First-principles data

## gas-phase dissociative ionization e⁻ + SiF2(OMe) → SiF2⁺ + OCH3 + 2 e⁻
r²SCAN-D4//ωB97X-D3(BJ) results
remark: not checked against measurements
E_th (thermochemical, 0 K): 13.42 eV

## Si replacing Mo at the (114)[11̄0] STGB in C11b MoSi₂, substituting for Mo on the boundary plane, one antisite atom per 0.81 nm²
r2SCAN results
remark: not checked against measurements
segregation energy relative to a substitutional site in bulk MoSi₂ (negative = favorable segregation): -2.71 eV

## SiMe3Cl adsorbed on bare β-Si3N4(0001), coverage 0.67 per nm², reacted: split into SiC3H8 (on N and Si), H (on N) and Cl (on Si), 1 Si-Cl and 1 C-H bonds opened
r²SCAN+rVV10 results
remark: not checked against measurements; the surface is metastable, as it has a lower form; other products may be lower
E_ads for reactive adsorption from the gas phase (negative if exothermic): -4.72 eV

## baddeleyite-type HfO₂, interstitial tantalum, charge 0, spin 1/2, about C1 symmetry, nucleus: O with 4 Hf at 2.11 to 2.26 Å, 3.29 Å from the atom with the most spin
DD-PBE0 on HSE06 geometries results
a_iso(¹⁷O): -16.9 MHz
uniaxial hyperfine constant b of the oxygen-17 nucleus (A∥ = a + 2b): -3.58 MHz
C_Q(¹⁷O): -1.03 MHz
Voronoi spin population of the atom: 0.051 electrons

## PEt3 adsorbed on α-cristobalite SiO2(101) with 4.9 single silanols per nm², coverage 0.61 per nm², intact
RPBE-D3//r²SCAN+rVV10 results
remark: the same calculation in r2SCAN+rVV10 missed its lab check
adsorption energy (negative if bound): -0.80 eV

## aqueous-phase [Ni(C₃H₄N₂)₂(H₂O)₄]2+, octahedral, triplet, ligand bound by 2 ring N, protonated at ring N ×2; ligand, in any protonation state: pyrazole
ωB97M-V/SMD//B3LYP-D4 with no outer waters results
lowest Wiberg bond order from Ni to the ligand's ring N: 0.22
highest Wiberg bond order from Ni to the ligand's ring N: 0.23
Ni–OH2 Wiberg bond index: 0.15

## the reaction Ta((CH3)3CN)(N(CH3)2)3* → Ta((CH3)3CN)(CH3NCH2)(N(CH3)2)2* + H* on Al-terminated Al3Ta(110)
RPBE//rev-vdW-DF2 results
remark: this method puts whole depositions too far uphill
ΔE_rxn (species adsorbed separately): 0.14 eV

## amorphous InGaZnO₄ surface at a coverage of 6.9 OH per nm², C atom (bonded to H and 2 C; one of 3 alike) of intact adsorbed pyridine, coverage 0.86 per nm²
HSE06 ΔSCF on r²SCAN+rVV10 geometries results
remark: not checked against measurements; one small patch, and a learned potential made the glass; the surface is metastable, as it has a lower form; a bond of the surface opens
core-level C 1s binding-energy shift (relative to C bonded to H and 2 C in gaseous pyridine, 1.39 and 1.39 Å from its heavy neighbours): -0.40 eV

## gas-phase reaction Al(N(CH3)2)2Cp → AlH(N(CH3)2)Cp + CH3NCH2
PBE0-D3(BJ) results
remark: the same calculation in ωB97M-V missed its lab check on main-group barriers
Eyring activation enthalpy at 298 K (single step): 171.8 kJ/mol
ΔS‡(298 K, 1 bar), single step: 1 J/(mol K)

## 4H-SiC (P63mc) at a substitutional P doping level of 7.6×10²⁰/cm³ (1.56% of C lattice sites), periodic array of neutral dopants, site beside 4 Si (hexagonal), at the undoped r2SCAN lattice, site symmetry 3m, no spin-orbit coupling
LAK on r²SCAN geometries results
remark: the same calculation in HSE06 missed its lab check; another form is close in energy, and other methods may prefer it
ε_F − ε_v: 3.205 eV
m*_opt (electrons): 0.434 m0
bare free-carrier plasmon energy: 1.55 eV

## SiHCH₃* → CH₃* + SiH* on the Si-terminated ZrSi₂(021) surface (c < a < b)
harmonic transition-state theory on optB88-vdW//rev-vdW-DF2 results
remark: the same calculation in rev-vdW-DF2 missed its lab check on barriers
log10 k_f(200 °C) in s⁻¹: -3.1
log10 k_f(300 °C) in s⁻¹: -0.3
log10 k_f(400 °C) in s⁻¹: 1.6
log10 of the backward rate constant in site⁻¹ s⁻¹ at 300 °C and unit coverages: -3.8

## BaAg₂ [P6/mmm, #191], r2SCAN structure
r²SCAN + spin-orbit coupling + Boltzmann transport with a constant mean free path results
remark: not checked against measurements
three-axis average of the transverse orbital MR at a field-mean free path product of 100 T nm: 1.1 %
three-axis average of the transverse orbital MR at a field-mean free path product of 1000 T nm: 44 %
longitudinal orbital MR (three-axis average, field × mean free path = 100 T nm): 0.68 %
longitudinal orbital MR (three-axis average, field × mean free path = 1000 T nm): 13 %